First-principles data

crystal	system	theory	remark	result
surface step CH3CH2OH* + Cl* → CH3CH2O* + HCl* on the (0001) face of ruthenium	-	rev-vdW-DF2	-	O-H bond length in the transition state (breaking bond) 3.83 Å; H-Cl separation at the saddle point for the nascent bond 1.31 Å; abs(ν_imag) at the TS, rigid slab 150 cm^-1; Bader charge on the adsorbate in the transition state (net) -0.41 e; ΔE_ZPE‡ for the forward reaction -0.19 eV
the reaction H2O* + I* → HI* + OH* on Mo(111)	-	rev-vdW-DF2	-	O-H bond length in the transition state (breaking bond) 2.47 Å; H-I separation at the saddle point for the nascent bond 1.67 Å; abs(ν_imag) at the TS, rigid slab 97 cm^-1; Bader charge on the adsorbate in the transition state (net) -0.64 e; ΔE_ZPE‡ for the forward reaction -0.14 eV
surface reaction CH3OH(a) → CH3O(a) + H(a) on the Si termination of hexagonal MoSi2(10-11)	-	rev-vdW-DF2	-	O-H bond length in the transition state (breaking bond) 1.32 Å; abs(ν_imag) at the TS, rigid slab 1226 cm^-1; Bader charge on the adsorbate in the transition state (net) -0.56 e; ΔE_ZPE‡ for the forward reaction -0.18 eV
elementary step RuO3(OH)* + * → RuO4* + H* on RuAl(100) with Al termination	-	rev-vdW-DF2	-	O-H bond length in the transition state (breaking bond) 1.40 Å; abs(ν_imag) at the TS, rigid slab 1310 cm^-1; Bader charge on the adsorbate in the transition state (net) -5.32 e; ΔE_ZPE‡ for the forward reaction -0.18 eV
bond scission in adsorbed CH3OH yielding CH3O* + H* on the Ni/Si termination of NiSi(010) (Miller indices for b < a < c)	-	rev-vdW-DF2	-	O-H bond length in the transition state (breaking bond) 1.26 Å; abs(ν_imag) at the TS, rigid slab 1163 cm^-1; Bader charge on the adsorbate in the transition state (net) -0.50 e; ΔE_ZPE‡ for the forward reaction -0.16 eV
reaction H2O* + O* → 2 OH* on Sc/Si-terminated ScSi(010) (axes c < a < b)	-	rev-vdW-DF2	-	O-H bond length in the transition state (breaking bond) 1.11 Å; H-O separation at the saddle point for the nascent bond 1.44 Å; abs(ν_imag) at the TS, rigid slab 191 cm^-1; Bader charge on the adsorbate in the transition state (net) -1.37 e
elementary step *H2O + *Cl → *HCl + *OH on the Si-terminated (011) surface of PtSi (b < a < c setting)	-	rev-vdW-DF2	-	O-H bond length in the transition state (breaking bond) 1.56 Å; H-Cl separation at the saddle point for the nascent bond 1.38 Å; abs(ν_imag) at the TS, rigid slab 47 cm^-1; Bader charge on the adsorbate in the transition state (net) -0.74 e; ΔE_ZPE‡ for the forward reaction -0.11 eV
the reaction Hacac* → acac* + H* on Ir(111)	Hacac: acetylacetone (enol), acac: acetylacetonate	rev-vdW-DF2	-	O-H bond length in the transition state (breaking bond) 1.39 Å; abs(ν_imag) at the TS, rigid slab 1110 cm^-1; Bader charge on the adsorbate in the transition state (net) -0.38 e; ΔE_ZPE‡ for the forward reaction -0.18 eV
conversion of hexafluoroacetylacetonate and H2O2 to hexafluoroacetylacetone (enol) and OOH on rhodium (111) (all species adsorbed)	Hhfac: hexafluoroacetylacetone (enol), hfac: hexafluoroacetylacetonate	rev-vdW-DF2	-	O-H bond length in the transition state (breaking bond) 1.32 Å; O-H separation at the saddle point for the nascent bond 1.15 Å; abs(ν_imag) at the TS, rigid slab 729 cm^-1; Bader charge on the adsorbate in the transition state (net) -1.16 e; ΔE_ZPE‡ for the forward reaction -0.08 eV
OH* + * → H* + O* on Al-terminated Al3Ta(110), with * a surface site	-	rev-vdW-DF2	-	O-H bond length in the transition state (breaking bond) 1.33 Å; abs(ν_imag) at the TS, rigid slab 1390 cm^-1; Bader charge on the adsorbate in the transition state (net) -1.51 e; ΔE_ZPE‡ for the forward reaction -0.18 eV
elementary step Mo(OH)Cl4* + * → MoOCl4* + H* on Mo3Si(110) with Si termination	-	rev-vdW-DF2	-	O-H bond length in the transition state (breaking bond) 1.35 Å; abs(ν_imag) at the TS, rigid slab 1419 cm^-1; Bader charge on the adsorbate in the transition state (net) -2.07 e; ΔE_ZPE‡ for the forward reaction -0.19 eV
surface step H2O* + Cl* → HCl* + OH* on the (110) face of tungsten	-	rev-vdW-DF2	-	O-H bond length in the transition state (breaking bond) 3.77 Å; H-Cl separation at the saddle point for the nascent bond 1.30 Å; abs(ν_imag) at the TS, rigid slab 139 cm^-1; Bader charge on the adsorbate in the transition state (net) -0.54 e; ΔE_ZPE‡ for the forward reaction -0.13 eV
formation of HiPr-amd* and CH3O* from iPr-amd* and CH3OH* on the Co(0001) facet	HiPr-amd: N,N'-diisopropylacetamidine, iPr-amd: N,N'-diisopropylacetamidinate	rev-vdW-DF2	-	O-H bond length in the transition state (breaking bond) 1.18 Å; N-H separation at the saddle point for the nascent bond 1.31 Å; abs(ν_imag) at the TS, rigid slab 689 cm^-1; Bader charge on the adsorbate in the transition state (net) -0.69 e; ΔE_ZPE‡ for the forward reaction -0.14 eV
the reaction CHOH* → HCO* + H* on Si-terminated NbSi2(10-12)	-	rev-vdW-DF2	the surface itself rearranges	O-H bond length in the transition state (breaking bond) 1.36 Å; abs(ν_imag) at the TS, rigid slab 1359 cm^-1; Bader charge on the adsorbate in the transition state (net) -1.38 e; ΔE_ZPE‡ for the forward reaction -0.19 eV
the reaction COH* → CO* + H* on Si-terminated TaSi2(10-12)	-	rev-vdW-DF2	-	O-H bond length in the transition state (breaking bond) 1.29 Å; abs(ν_imag) at the TS, rigid slab 1283 cm^-1; Bader charge on the adsorbate in the transition state (net) -1.56 e; ΔE_ZPE‡ for the forward reaction -0.16 eV